Compound, Space group, Case, Method, Remark, Surface energy per unit area [J/m2], observed
theta-Al2O3, -, "(100) slab, 11.6-Å-thick slab", r²SCAN+D3(BJ)-ATM, -, 0.95, Al2O3 (phase not stated): mean surface energy 0.905 J/m² (polycrystal)
wurtzite AlSb, P63mc, "(10-10) surface, 3.8 Å film", PET-OMat-S (machine-learned potential), -, 0.42, -
cubic Al, Fm-3m, "(111) slab, 9.2-Å-thick slab", LDA, doubtful: it includes the strain energy of another functional's geometry, 1.01, Al (Fm-3m): mean surface energy 1.08 J/m² (at the melting point)
tetragonal RuNiSi2, P4/mmm, "(110) slab, 8.2-Å-thick slab", RPBE, doubtful: it includes the strain energy of another functional's geometry, 0.89, -
rhombohedral MgTiNi2Bi2, R3m, "(11-20) slab, 6.4-Å-thick slab", PBE, -, 1.10, -
Hf2TiC3, Immm, "(001) surface, 4.8 Å film", PBE, doubtful: it includes the strain energy of another functional's geometry, 3.70, -
monoclinic Mg5ZnO6, C2/m, "(100) slab, 9.0-Å-thick slab", PW91, doubtful: it includes the strain energy of another functional's geometry, 2.28, -
Ir2Al9, P21/c, "(001) surface, 8.7 Å film", RPBE, doubtful: it includes the strain energy of another functional's geometry, 1.50, -
InAlPAs, Pm, "(010) surface, 14.3 Å film", PBEsol, -, 0.69, -
HfTiC, R3m, "(11-20) surface, 7.9 Å film", PBEsol, -, 3.02, -
monoclinic Ti4CN, C2/m, "(100) slab, 8.9-Å-thick slab", PBE, -, 2.00, -
PtCoO2 delafossite, -, "(11-20) slab, 4.3-Å-thick slab", PBE, -, 1.59, -